DFT results

compound & case & method & remark & result \\
\hline
initially bare Si(100), with buckled dimers (p(2×2)), after adding 10.2 Cl per nm² & one impact of a neutral 25 eV Ar atom, incident along the normal, aimed at a point 0.1 Å from the middle of the widest gap between the top atoms, on a line that passes 0.29 Å from Cl 1.1 Å below the top and 0.60 Å from Si 3.0 Å below the top, slab at 0 K, depths below the host's highest atom, negative above it & r2SCAN molecular dynamics & one trajectory, not a mean & depth of the projectile (at 60.1 fs) -0.06 Å; depth of the projectile (at 91.1 fs) -0.22 Å; depth of the projectile (at 164.9 fs) -1.10 Å; depth of the projectile (at 200.9 fs) -1.59 Å; depth of the projectile (at 236.9 fs) -2.08 Å; depth of the projectile (at 308.9 fs) -3.04 Å \\
clean ($\bar{1}$11) surface of monoclinic HfO$_{2}$ & one impact of a neutral 50 eV Ar atom, incident along the normal, aimed at a point 0.1 Å from the middle of the widest gap between the top atoms, on a line that passes 0.30 Å from O 2.0 Å below the top and 1.78 Å from Hf 1.5 Å below the top, slab at 0 K, depths below the host's highest atom, negative above it & r2SCAN molecular dynamics & one trajectory, not a mean & depth of the projectile (at 24.8 fs) 0.91 Å; depth of the projectile (at 29.8 fs) 1.32 Å; depth of the projectile (at 72.3 fs) 2.31 Å; depth of the projectile (at 146.2 fs) 2.97 Å; depth of the projectile (at 188.6 fs) 2.59 Å; depth of the projectile (at 272.8 fs) 2.44 Å \\